Calculated properties

Q: What does transition-state theory on optB88-vdW//r²SCAN+rVV10 give for the reaction Ru(EtCp)2 → Ru(EtCp)* + EtCp* (Ru(EtCp)2 = bis(ethylcyclopentadienyl)ruthenium) on bare amorphous HfO2 (1.19 nm² cell, gas at 10 Pa) (remark: r2SCAN+rVV10 missed its lab check on sticking probabilities; a lower path may exist; crowded by its periodic images; one patch of a glass that a learned potential made)?
A: The Arrhenius parameter Ea for the rate constant from the adsorbed state at 250 °C is 2.31 eV, the decadic logarithm of the rate coefficient in s⁻¹ for reaction out of the adsorbed state at 250 °C is -9.1 and the log10(forward TOF / s⁻¹) at 250 °C, without the back reaction is -9.4.

Q: What does r²SCAN+rVV10 give for bis(acetylacetonato)dicarbonylruthenium adsorbed on a full inhibitor layer of butanethiol (bound by BuSH → C4H9S* + ½ H2; 6.1 per nm²), less one molecule per cell, on clean Cu(111) surface (slab cell with a surface area of 1.48 nm²)?
A: The shortest distance from the molecule's O to an inhibitor's H is 2.43 angstrom, the height of the precursor Ru atom above the topmost heavy atom of the undisturbed layer is 2.9 angstrom and the net QTAIM (Bader) charge of the adsorbed species is -0.01 e.

Task: estimate the optB88-vdW//r²SCAN+rVV10 result for the reaction GeCl4 → GeCl3* + Cl* on Si0.5Ge0.5(100)-(2×1), with one H on each dimer atom (1.22 nm² cell) (remark: not checked against measurements; one random arrangement of the alloy; other bonds change too).
Answer: energy change of reaction from isolated reactants to adsorbed products -0.90 eV

Task: estimate the transition-state theory on optB88-vdW//r²SCAN+rVV10 result for the reaction Hf(NMe2)4 → Hf(NMe2)3* + NMe2* (Hf(NMe2)4 = tetrakis(dimethylamido)hafnium) at a full inhibitor layer of 1-hexene (bound by BuCHCH2 → C6H11* + ½ H2; 3.4 per nm²), less one molecule per cell, on clean W(110) surface (1.48 nm² slab cell, gas phase at 10 Pa) (remark: not checked against measurements; with estimated vibrations).
Answer: decadic logarithm of the rate coefficient in s⁻¹ for reaction out of the adsorbed state at 250 °C -9.9

Q: What does r²SCAN+rVV10 give for the reaction Hf(NMe2)4 → C8H23HfN4* + H* (by C-H scission; Hf(NMe2)4 = tetrakis(dimethylamido)hafnium) at a full inhibitor layer of (dimethylamino)trimethylsilane (bound by SiMe3(NMe2) → SiC5H14N* + ½ H2; 2.0 per nm²) on clean Rh(111) surface (slab cell with a surface area of 0.99 nm²) (remark: r2SCAN+rVV10's magnetism here may be an artefact)?
A: The reacting C-H distance at the transition state is 1.60 angstrom, the reacting H-Rh distance at the transition state is 1.66 angstrom and the reacting C-Rh distance at the transition state is 2.37 angstrom.

Task: estimate the r²SCAN+rVV10 result for RuO4 adsorbed on α-cristobalite SiO2(101) with 4.9 Si-H per nm² (1.63 nm² cell) (remark: a lower, reacted state exists).
Answer: adsorption-induced change in cell dipole moment, positive with the positive end outward -0.03 e Å, zero-point energy correction to the adsorption energy 0.01 eV and adsorption entropy ΔS_ads at 250 °C and 1 bar, harmonic approximation -133 J/(mol K)

Q: What does rev-vdW-DF2//r²SCAN+rVV10 give for the reaction Ru(tmm)(CO)3 → Ru(tmm)(CO)2* + CO* (Ru(tmm)(CO)3 = tricarbonyl(trimethylenemethane)ruthenium) at a full inhibitor layer of butyltrihydroxysilane (bound by Si(nBu)(OH)3 → SiC4H11O3* + ½ H2; 5.1 per nm²) on clean Ru(0001) surface (slab cell with a surface area of 1.57 nm²) (remark: not checked against measurements; a structure isn't fully relaxed; from a constrained structure, not a true saddle; the inhibitors move aside, over an unknown barrier)?
A: The apparent activation energy relative to the separated reactants is 5.61 eV, the Ea from the adsorbed state is 5.94 eV and the change in transition-state energy on inhibition, inhibited minus uninhibited, most favourable site on each surface is 8.95 eV.

Task: estimate the r²SCAN+rVV10 result for the reaction MoCl4* + H2 → MoHCl3* + HCl on amorphous WO3 with 4.1 OH·nm⁻² representing the native oxide on tungsten, following the surface reaction O-H* + MoCl5 → O-MoCl4* + HCl (slab cell with a surface area of 1.46 nm²) (remark: one patch of a glass that a learned potential made; the precursor's own reaction is doubtful).
Answer: newly formed Mo-H bond length in the product 1.66 angstrom